Be₂HgZn₃Te₆ (Cm) by AM05 => computed largest gap near E_F 1.098 eV, computed E_gap (HOMO-LUMO) 1.098 eV
CaZrO₃ (R3̄), N substitutional on O, 1 out of 18 by B1WC => computed largest gap near E_F 3.097 eV, computed E_gap (HOMO-LUMO) 2.160 eV, total magnetic moment per cell 1 μ_B, largest on-site spin moment 0.536 μ_B